## InScBiI (P-6m2)
rev-vdW-DF2 results
density: 6.326 g/cm³
mean distance to the nearest neighbour: 2.962 Å
lattice constant a: 3.664 Å
lattice constant c: 22.39 Å
mean distance from the Bi site to its 4 nearest neighbours: 3.230 Å